DFT results

monoclinic AlTeS3 in P2_1/c by r²SCAN+rVV10 => volume per atom 25.0 Å3/atom
monoclinic MgSn5Te6 in C2/m by r²SCAN+rVV10 => volume per atom 30.9 Å3/atom
rhombohedral Bi2CoAlO6 in R3 by r²SCAN+U => volume per atom 11.1 Å3/atom
orthorhombic Sc5IrPt2 in Pbam by DFT-r2SCAN => volume per atom 19.4 Å3/atom
triclinic C12H17Cl2NO4 in P-1 by r²SCAN+rVV10 => volume per atom 9.4 Å3/atom
CrNi6Sb in P4/mmm by DFT-r2SCAN => volume per atom 11.8 Å3/atom
GaIrS in Pmn21 by DFT-r2SCAN => volume per atom 16.3 Å3/atom
triclinic C14H14N2O2S in P-1 by r²SCAN+rVV10 => volume per atom 9.4 Å3/atom
NbV5Sb2 in P-4m2 by DFT-r2SCAN => volume per atom 15.4 Å3/atom
rhombohedral Rb2CoNp3O12 in R-3m by DFT-r2SCAN => volume per atom 16.4 Å3/atom
tetragonal Ti15NbO32 in P-4m2 by r²SCAN+U => volume per atom 11.6 Å3/atom
tetragonal HfMnCo2 in P4/mmm by DFT-r2SCAN => volume per atom 13.8 Å3/atom
orthorhombic LuThPd2 in Amm2 by DFT-r2SCAN => volume per atom 22.7 Å3/atom
(O2)PbF5 in P-1 by r²SCAN+rVV10 => volume per atom 15.1 Å3/atom
monoclinic Cs3VO3S in P2_1/m by r²SCAN+rVV10 => volume per atom 25.2 Å3/atom
monoclinic KHg(BC3N3)(CN) in P2_1/c by DFT-r2SCAN => volume per atom 19.2 Å3/atom